Computed values

crystal	case	functional	remark	intensity-weighted ⟨ν̃_harm⟩ [cm-1]
α-cristobalite SiO2(101) surface with 4.9 single silanol groups per nm²	band of the Si-O stretch of OH bonded to Hf and Si (mixed with the torsion of OH bonded to Si; 2 modes per cell) at the reacting site before the step Hf-O-H* + GaMe3 → Hf-O-GaMe2* + CH4 (earlier: HfCl4 binds at O-H and loses Cl as HCl, then H2O replaces the grafted group's Cl with OH, releasing HCl (three times)), 1.6 nm² cell	rev-vdW-DF2	such values missed their lab check in r2SCAN+rVV10	821